| Crystal | System | Functional | Remark | Mean energy of reaction for building up this coverage from zero [eV] |
|---|---|---|---|---|
| bare ZrN(100) following hydrogen adsorption, 19.1 × 10¹⁴ cm⁻² H added | reaction H(g) → H(surface), 0.84 nm² cell | RPBE//r2SCAN+rVV10 | not checked against measurements; a rebuilt layer, which a real surface needn't reach | -2.22 |